1. non-crystalline Ga-Zn oxide of metal composition Ga:Zn = 1:5, O atom (neighbours Zn at 1.90 Å (which has 3 O), Zn at 1.93 Å (3 O), Zn at 1.95 Å (5 O), Zn at 2.04 Å (5 O)), pristine structure from quench run 2, 1 eV line broadening, absolute energy scale set by the measured peak of ZnO: LAK with a full core hole on r2SCAN geometries (remark: such values missed their lab check; a learned potential made the glass) O K-edge absorption threshold (taken at a cross-section of 0.25 Mb) 531.81 eV, intensity-weighted mean energy of the O K-edge absorption (528–548 eV) 538.66 eV, 1st peak energy in O K-XANES (of 4 peaks) 532.8 eV, O K-edge absorption peak energy (2nd of 4 peaks) 536.4 eV, O K-edge absorption peak energy (3rd of 4 peaks) 541.4 eV, photon energy of the 4th of 4 absorption maxima at the oxygen K edge 545.4 eV
2. amorphous InGaZnO4 quenched at 3 K/ps, O atom (neighbours Ga at 1.84 Å (which has 4 O), Ga at 1.97 Å (5 O), In at 2.15 Å (6 O)), pristine structure from quench run 8, 1 eV line broadening, absolute energy scale set by the measured peak of ZnO: r2SCAN with a full core hole (remark: such values missed their lab check; a learned potential made the glass) O K-edge absorption threshold (taken at a cross-section of 0.25 Mb) 532.04 eV, intensity-weighted mean energy of the O K-edge absorption (528–548 eV) 538.79 eV, 1st peak energy in O K-XANES (of 4 peaks) 534.2 eV, O K-edge absorption peak energy (2nd of 4 peaks) 537.2 eV, O K-edge absorption peak energy (3rd of 4 peaks) 539.4 eV, photon energy of the 4th of 4 absorption maxima at the oxygen K edge 543.8 eV
3. amorphous 4:2:3 indium-gallium-zinc oxide, O atom (neighbours Zn at 1.94 Å (which has 4 O), Zn at 2.06 Å (4 O), In at 2.15 Å (5 O), In at 2.21 Å (5 O)), pristine structure from quench run 5, 1 eV line broadening, absolute energy scale set by the measured peak of ZnO: r2SCAN with a full core hole (remark: such values missed their lab check; a learned potential made the glass) O K-edge absorption threshold (taken at a cross-section of 0.25 Mb) 531.50 eV, intensity-weighted mean energy of the O K-edge absorption (528–548 eV) 538.54 eV, 1st peak energy in O K-XANES (of 5 peaks) 533.7 eV, O K-edge absorption peak energy (2nd of 5 peaks) 535.4 eV, O K-edge absorption peak energy (3rd of 5 peaks) 537.5 eV, photon energy of the 4th of 5 absorption maxima at the oxygen K edge 541.9 eV
4. amorphous Ga-Zn oxide (Ga:Zn = 2:1), O atom (neighbours Ga at 1.83 Å (which has 4 O), Ga at 1.85 Å (4 O), Zn at 1.97 Å (4 O); 3.06 Å from the defect) at an O vacancy (charge +2; the missing O was bonded to 3 Ga; nearest metals Ga at 2.7 Å, Ga at 2.7 Å, Ga at 3.3 Å, Zn at 3.3 Å and Ga at 3.3 Å), 1 eV broadening, energy scale calibrated to ZnO's measured peak: LAK with a full core hole on r2SCAN geometries (remark: such values missed their lab check; a learned potential made the glass) O K-edge absorption threshold (taken at a cross-section of 0.25 Mb) 532.62 eV, intensity-weighted mean energy of the O K-edge absorption (528–548 eV) 538.70 eV, 1st peak energy in O K-XANES (of 3 peaks) 534.2 eV, O K-edge absorption peak energy (2nd of 3 peaks) 542.4 eV, O K-edge absorption peak energy (3rd of 3 peaks) 545.2 eV